DFT results

1. amorphous SiO2 with 4.1 OH per nm², reaction O-H* + Hf(NEtMe)4 → O-Hf(NEtMe)3* + HNEtMe (Hf(NEtMe)4 = tetrakis(ethylmethylamido)hafnium) at a full inhibitor layer of bis(dimethylamino)dimethylsilane (bound by SiMe2(NMe2)2 + H* → SiC4H12N* + C2H7N; 2.1 per nm²), less one molecule per cell,, 1.45 nm² cell: r²SCAN+rVV10 (remark: not checked against measurements; one patch of a glass that a learned potential made; the reference layer relaxed to a lower form; the slab has a lower form) transition-state energy (relative to the separated reactants) -0.64 eV, activation barrier (from the adsorbed state) 0.25 eV, reaction energy (from the separated reactants to the adsorbed products) -1.95 eV, reaction energy (from the separated reactants to the separated products) -1.36 eV
2. non-crystalline Si3N4 with 4.3 surface NH2 and 4.3 surface NH per square nanometer, reaction Mo(CO)6 → Mo(CO)5* + CO at a full inhibitor layer of hexafluoroacetylacetone (enol) (bound by Hhfac + NH2* → C5HO2F6* + NH3; 1.7 per nm²), A = 1.16 nm² per cell: HSE06-D3(BJ)//r²SCAN+rVV10 (remark: not checked against measurements; its edge-sharing tetrahedra may be unusually reactive; one patch of a glass that a learned potential made; the slab has a lower form) transition-state energy (relative to the separated reactants) 1.66 eV, activation barrier (from the adsorbed state) 2.07 eV, shift of the transition-state energy by the inhibitor (inhibited less uninhibited surface, each at its best site) 1.17 eV, reaction energy (from the separated reactants to the adsorbed products) 1.49 eV, reaction energy (from the separated reactants to the separated products) 1.06 eV
3. clean Ru(0001) surface, reaction [C4H9S]* + Hf(OiPr)4 → OiPr* + [C4H9S]Hf(OiPr)3 (Hf(OiPr)4 = tetraisopropoxohafnium) at a full inhibitor layer of butanethiol (bound by BuSH → C4H9S* + ½ H2; 5.7 per nm²), less one molecule per cell,, A = 1.57 nm² per cell: r²SCAN+rVV10 (remark: not checked against measurements; a structure isn't fully relaxed; from a constrained structure, not a true saddle) transition-state energy (relative to the separated reactants) 4.24 eV, activation barrier (from the adsorbed state) 5.28 eV
4. non-crystalline Al2O3 with 7.2 surface OH groups per square nanometer, reaction [C6H5S]* + Mo(CO)6 → [C6H5S]Mo(CO)5* + CO at a full inhibitor layer of benzenethiol (bound by PhSH + OH* → C6H5S* + H2O; 2.7 per nm²), A = 1.11 nm² per cell: rev-vdW-DF2//r²SCAN+rVV10 (remark: not checked against measurements; from a constrained structure, not a true saddle; one patch of a glass that a learned potential made; the slab has a lower form) transition-state energy (relative to the separated reactants) 0.57 eV, activation barrier (from the adsorbed state) 1.32 eV
5. clean W(110) surface, reaction ZrCl4 → ZrCl3* + Cl* at a full inhibitor layer of (dimethylamino)trimethylsilane (bound by SiMe3(NMe2) → SiC5H14N* + ½ H2; 2.0 per nm²), less one molecule per cell,, A = 1.48 nm² per cell: optB88-vdW//r²SCAN+rVV10 (remark: not checked against measurements) transition-state energy (relative to the separated reactants) -3.25 eV, activation barrier (from the adsorbed state) 0.36 eV, reaction energy (from the separated reactants to the adsorbed products) -3.25 eV